With B2GP-PLYP-D3(BJ)//ωB97X-D3(BJ), we obtain for the gas-phase dissociation InCl2(OPh) → InCl(OPh) + Cl (remark: not checked against measurements) a bond dissociation energy at 0 K of 3.59 eV.
With r2SCAN+rVV10, we obtain for an m-HfO$_2$ (011) slab in vacuum (P21/c, 8 cation layers) (3 O adsorbed as peroxide per 37 Å² cell on each surface) (remark: not checked against measurements) a spacing between cation layers 1 and 2 (counted from the face with the higher vacuum level) of 1.512 Å, a spacing between cation layers 2 and 3 (counted from the face with the higher vacuum level) of 2.102 Å, a spacing between cation layers 3 and 4 (counted from the face with the higher vacuum level) of 1.534 Å, a spacing between cation layers 4 and 5 (counted from the face with the higher vacuum level) of 2.133 Å, a spacing between cation layers 5 and 6 (counted from the face with the higher vacuum level) of 1.562 Å and a spacing between cation layers 6 and 7 (counted from the face with the higher vacuum level) of 2.134 Å.
With CCSD(T)//ωB97X-D3(BJ), we obtain for the gas-phase dissociative ionization e⁻ + GaMe2Et → GaMeEt + CH3⁺ + 2 e⁻ (remark: not checked against measurements) a thermochemical threshold energy at 0 K of 13.06 eV.
Calculations on an O atom (neighbours In at 2.08 Å (which has 5 O), In at 2.09 Å (6 O), In at 2.21 Å (5 O); 3.61 Å from the defect) at an O vacancy (charge 0; the missing O was bonded to 3 In; nearest metals In at 1.9 Å, In at 2.4 Å, In at 3.1 Å, In at 3.7 Å and In at 3.8 Å) in amorphous In$_2$O$_3$ with r2SCAN ΔSCF (remark: not checked against measurements; a learned potential made the glass; the structure isn't a minimum in HSE06; it may ionize in a larger cell; includes a lasting rearrangement of the glass) yield a core-level O 1s binding-energy shift (relative to its element's mean in the defect-free film) of -0.34 eV.
Calculations on an isolated neutral Ga–Sr atom pair (lowest-energy electronic state found) with scalar-relativistic r2SCAN yield a highest occupied orbital energy (0.6 Å apart) of -3.85 eV, a highest occupied orbital energy (0.7 Å apart) of -3.11 eV, a highest occupied orbital energy (0.8 Å apart) of -2.66 eV, a highest occupied orbital energy (0.9 Å apart) of -2.84 eV, a highest occupied orbital energy (1 Å apart) of -2.87 eV and a highest occupied orbital energy (1.1 Å apart) of -2.88 eV.
With r2SCAN+rVV10, we obtain for a single Ru adatom on W(110) under 3% of biaxial compression (remark: not checked against measurements) a hopping diffusion barrier in the easiest direction of 0.913 eV.
Calculations on e + PdF$_4$ → F + PdF$_3$+ + 2e (dissociative ionization, gas phase) with B2GP-PLYP-D3(BJ)//ωB97X-D3(BJ) (remark: not checked against measurements; a ground state's spin is unsure) yield a thermochemical threshold energy at 0 K of 13.97 eV.
Calculations on a Zn atom (neighbours O at 1.82, 2.00, 2.02 and 2.04 Å; nearest metal In at 2.77 Å) in low-density a-InGaZnO$_4$ (ρ = 4.75 g/cm³) (quenched sample no. 5, free of defects) with LAK ΔSCF on r2SCAN geometries (remark: not checked against measurements; a learned potential made the glass) yield a core-level Zn 2p binding-energy shift (relative to its element's mean in the defect-free film) of 0.07 eV.